In experiments on CdS (hexagonal, P63mc) at ambient pressure, the band gap is 2.42 eV. We ran hybrid DFT (HSE06) on CdS (cadmium sulphide) [R3m] (at 6 GPa) and found that its theoretical band gap is 2.36 eV.